Q: What does r2SCAN+rVV10 give for the (100) surface of Cs3F6Y in Ia-3?
A: The surface energy is 0.33 J/m2.

Q: What does r2SCAN+rVV10 give for the (110) surface of Al2BaS12Si4 in P4/mcc (remark: may be polar)?
A: The surface energy is 0.38 J/m2.